formula & space group & case & method & remark & ²⁷Al C$_Q$ [MHz] & Voronoi spin population of the atom [electrons] \\
\hline
AlN & - & Hf–Zr defect pair (Hf$_\text{Al}$–Zr$_\text{Al}$), charge 0, spin 1, about Cs symmetry, nucleus: Al with 4 N at 1.82 to 1.90 Å, 3.22 Å from the atom with the most spin, mean of 2 alike & PBEsol on HSE06 geometries & the ground state is unsure & 2.85 & 0.017 \\
alpha-Al$_2$O$_3$ & #167 & C–Si defect pair (C$_\text{Al}$–Si$_\text{Al}$), charge -1, spin 1/2, about C1 symmetry, nucleus: Al with 6 O at 1.81 to 2.07 Å, 2.82 Å from the atom with the most spin & DD-PBE0 on HSE06 geometries & - & 2.74 & 0.006 \\